Computed values

| Crystal | Space group | System | Method | A_iso(⁴⁷Ti) [MHz] | Anisotropic HFCC b(⁴⁷Ti) in A∥ = A_iso + 2b [MHz] | C_Q(⁴⁷Ti) [MHz] | Integrated spin magnetization in the atom's Voronoi volume [electrons] |
|---|---|---|---|---|---|---|---|
| rutile titanium dioxide | P42/mnm | Ga substituting for Ti, charge +1, spin 1, about Cs symmetry, nucleus: Ti with 6 O at 1.83 to 2.13 Å, 2.12 Å from the atom with the most spin | PBEsol on HSE06 geometries | 2.25 | -0.05 | 11.9 | -0.032 |